{"formula": "diamond (Fd-3m) with Si on 0.781% of the C sites (1.4×10²¹ cm⁻³)", "case": "periodic array of neutral dopants, at the undoped r2SCAN lattice, no spin-orbit coupling", "xc": "r2SCAN", "remark": "not checked against measurements", "number of free charge carriers in the host bands per impurity atom": 0.00}